DFT results

We ran DFT-HSE06 on the H-Hf pair (H_i–Hf_Ge) in hexagonal GeO2 (ground-state configuration in each charge state) (remark: not checked against measurements) and found that its change in formation energy at a hydrostatic volume change of -1.5% (charge +1, Fermi level at the valence band top) is 47 meV, its change in formation energy at a hydrostatic volume change of +1.5% (charge +1, Fermi level at the valence band top) is -46 meV, its change in formation energy at -2% biaxial strain in the (001) plane (charge +1, Fermi level at the valence band top) is 105 meV, its change in formation energy at +2% biaxial strain in the (001) plane (charge +1, Fermi level at the valence band top) is -85 meV, its change in formation energy at -1% strain under uniaxial stress along [100] in the most favourable orientation (charge +1, Fermi level at the valence band top) is -10 meV and its change in formation energy at +1% strain under uniaxial stress along [100] in the most favourable orientation (charge +1, Fermi level at the valence band top) is -42 meV.

When a bilayer of GaSe-type GaInS2 (S-Ga-In-S from the bottom) on PtSe2 with its upper layer shifted 5/12 of the cell's long diagonal from AbC CbbC stacking (letters read from the bottom, capitals for anions, all layers strained to one lattice, AbC AccA stacking at 1/3) is calculated with r2SCAN+rVV10 (remark: not checked against measurements), the energy relative to AbC AccA stacking is 10.05 meV per unit cell, the interlayer spacing between the facing atomic planes is 3.180 Å and the electrostatic potential step (vacuum above minus below) is -293.2 mV.

We ran RPBE on r2SCAN+rVV10 geometries on 1T-HfSe2 monolayer, free-standing, with adjacent upper-face and lower-face Se vacancies at minimum separation and one Mg atom (remark: not checked against measurements; the empty opening is metastable) and found that its barrier to pass through the sheet from where it lands is 1.26 eV.

We ran DFT-PBEsol on the band of the Al-C stretch of CH3 bonded to Al and Hf (mixed with the Al-O stretch of OH bonded to Al and Hf; one mode per cell) at the reacting site after the step O-H* + AlMe3 → O-AlMe2* + CH4 on hydroxylated monoclinic HfO2(-111), with 2.3 terminal OH and 2.3 bridging OH per nm² (1.3 nm² cell) (remark: not checked against measurements; the product may have lower forms) and found that its infrared intensity (per cell, field normal to the surface) is 1.9 km/mol.

When an O atom (bonded to C and Hf; one of 2 alike) of intact adsorbed Hf(OtBu)4 on clean Cu(111) surface (coverage 0.67 × 10¹⁴ cm⁻²) is calculated with r2SCAN on r2SCAN+rVV10 geometries, the Bader charge of O (ground state) is -1.22 e, the Bader charge of O (with the core hole, counting its charge) is -0.72 e and the adsorbate's gain of Bader electrons with the core hole (which overstates the charge transfer) is 0.50.

When the reaction Ni(iPr-amd)2* → Ni(CH3CH(CH2)NC(CH3)NCH(CH3)CH3)(iPr-amd)* + H* on Al/Ni-terminated NiAl(110) precovered with 8.5 H per nm² (1.64 nm² cell, iPr-amd: N,N'-diisopropylacetamidinate) is calculated with harmonic transition-state theory on rev-vdW-DF2 (remark: this method missed its lab check on clean surfaces' barriers; the barrier may be too low, as DFT didn't follow the whole path; may be too fast, as any rise to the separated fragments isn't counted), the log10 of the forward rate constant in s⁻¹ (200 °C) is 2.1.

We ran DFT-r2SCAN on an O atom (bonded to 2 In and 2 Zn; 3.39 Å from the defect) at an O vacancy with one H 3.6 Å away (charge -1; as H on metal; the missing O was bonded to 1 In and 3 Zn; the metals nearest to the vacant site are In at 2.0 Å, Zn at 2.1 Å, In at 2.4 Å, In at 2.6 Å and Zn at 3.1 Å) in amorphous oxide of In and Zn in the atomic ratio 1:1 (remark: not checked against measurements; a learned potential made the glass; it may ionize in a larger cell; metals trap two of the electrons, and in HSE06 such forms are almost never as stable as charge +1; without the cell's charged background, about 0.2 eV higher per unit of positive charge; with the core hole its sign may differ) and found that its initial-state O 1s binding-energy shift (relative to its element's mean in the defect-free film) is 0.31 eV and its initial-state O 1s binding-energy shift (relative to the same atom without the defect) is -0.11 eV.

We ran rev-vdW-DF2 on r2SCAN+rVV10 geometries on the reaction W-O + H2S → W-SH + H-O of one molecule with one W-O bond in WO3 (amorphous) (one bond selected for low E_TS, r = 1.94 Å, CN(attacked W) = 5 O, CN(leaving O) = 2 W, θ(W–O–W) = 105°) (remark: barely checked against measurements; a learned potential made the glass; other bonds change too; its cells are open ones, with large voids; probably about 0.2 eV too low, to judge by coupled cluster on molecules; the search is unsure in glasses with a metal; the attacked bond doesn't fully break; counted from a lower form of the glass) and found that its transition-state energy (relative to the free gas and the empty glass) is -0.19 eV.